Calculated properties

When the recoil ejection of SiF from the surface of Si(100)-(2×1):F with one F per dimer Si atom (kick 25° from the outward normal at a random open azimuth to the group SiF as a whole, which has 3 Si-Si bonds to the surface and whose Si lies 1.51 Å below the highest atom, 1.18 nm² cell at 0 K) is calculated with DFT-r2SCAN (remark: Bader's method divides the host's own bonds unreliably), the Bader charge of the kicked Si (before the kick) is 0.82 e and the mean Bader charge of the Si bonded to it (before the kick) is 0.26 e.